Calculations on a single Cl2 molecule on a suspended graphene membrane with a nanopore left by one missing six-membered ring and 6 oxygen atoms replacing the rim carbons (dissociated) with RPBE-D3(0) on r2SCAN+rVV10 geometries (remark: some fragments have no bond to the sheet; one such state, which may not be the lowest) yield a size of the largest atomic moment that opposes the main one (in its PAW sphere) of 0.14 μB and a size of the largest atomic moment (in its PAW sphere) of 0.14 μB. With rev-vdW-DF2 on r2SCAN+rVV10 geometries, we obtain for an individual F atom on a suspended single-layer h-BN membrane with an isolated boron monovacancy (where it lands) a size of the largest atomic moment that opposes the main one (in its PAW sphere) of 0.53 μB and a size of the largest atomic moment (in its PAW sphere) of 0.53 μB.